DFT results

Formula; System; Theory; Remark; Result
single Ir atom on freestanding 1H-NbS₂ monolayer with an S divacancy formed by removing the top and bottom S atoms of one column; as adsorbed; rev-vdW-DF2; -; "Bader charge of Ir -0.82 e; Hirshfeld spin moment of Ir 0.00 μ_B; total spin moment of the cell 0 μ_B; shortest iridium–niobium distance 2.44 Å"
an O vacancy with added H near the interface of amorphous HfO2 on amorphous In3GaZn2O8; 0.5 Å into the amorphous In3GaZn2O8 from interface 1; HSE06; "one site in one model; the passivant doesn't stay bonded at the defect"; "spin-only total magnetic moment of the supercell, charge state +2 1 μ_B; nearest-neighbor distance of the H atom, to O, charge state +2 0.974 Å; intrinsic atomic orbital (IAO) partial charge of H in charge state +2 0.36 e; Hirshfeld spin population of the most spin-polarized atom, Ga, charge state +2 0.30 μ_B"